DFT results

Task: estimate the r²SCAN result for GeHfO8Si2 (space group No. 119) (remark: doubtful: the cell and its end members may not have kept one structure).
Answer: mixing energy relative to HfSiO4 and GeSiO4 in the I41/amd structure 69.61 meV atom⁻¹